First-principles data

Crystal  Symmetry  Functional  Result
Ir4AgB3  Pmmm, no. 47  r2SCAN meta-GGA  iridium 5d density of states at the Fermi energy per eV per iridium atom 0.48; silver 4d density of states at the Fermi energy per eV per silver atom 0.093; boron 2p density of states at the Fermi energy per eV per boron atom 0.10
YNiAl5  P4/mmm  r2SCAN meta-GGA  yttrium 4d density of states at the Fermi energy per eV per yttrium atom 0.42; nickel 3d density of states at the Fermi energy per eV per nickel atom 0.28; aluminum 3p density of states at the Fermi energy per eV per aluminum atom 0.21
Ca2Ni4Ge3P  P4mm, no. 99  r2SCAN meta-GGA  calcium 3d density of states at the Fermi energy per eV per calcium atom 0.34; nickel 3d density of states at the Fermi energy per eV per nickel atom 0.74; germanium 4s density of states at the Fermi energy per eV per germanium atom 0.043; germanium 4p density of states at the Fermi energy per eV per germanium atom 0.40; phosphorus 3p density of states at the Fermi energy per eV per phosphorus atom 0.38
Ni2FeGe  P21/m, no. 11  r2SCAN meta-GGA  nickel 3d density of states at the Fermi energy per eV per nickel atom 0.60; iron 3d density of states at the Fermi energy per eV per iron atom 0.77; germanium 4s density of states at the Fermi energy per eV per germanium atom 0.054; germanium 4p density of states at the Fermi energy per eV per germanium atom 0.24
Hf2IrPd  Fm-3m, no. 225  r2SCAN meta-GGA  hafnium 5d density of states at the Fermi energy per eV per hafnium atom 0.80; iridium 5d density of states at the Fermi energy per eV per iridium atom 0.58; palladium 4d density of states at the Fermi energy per eV per palladium atom 0.29
Ca8CuSn2  C2/m, no. 12  r2SCAN meta-GGA  calcium 3d density of states at the Fermi energy per eV per calcium atom 0.42; copper 3d density of states at the Fermi energy per eV per copper atom 0.10; tin 5s density of states at the Fermi energy per eV per tin atom 0.008; tin 5p density of states at the Fermi energy per eV per tin atom 0.13
HfTiAs2  P-3m1  r2SCAN meta-GGA  hafnium 5d density of states at the Fermi energy per eV per hafnium atom 0.81; titanium 3d density of states at the Fermi energy per eV per titanium atom 1.50; arsenic 4s density of states at the Fermi energy per eV per arsenic atom 0.004; arsenic 4p density of states at the Fermi energy per eV per arsenic atom 0.058
TaSe3 (tantalum triselenide)  P21/m, no. 11  r2SCAN+rVV10  tantalum 5d density of states at the Fermi energy per eV per tantalum atom 0.15; selenium 4p density of states at the Fermi energy per eV per selenium atom 0.14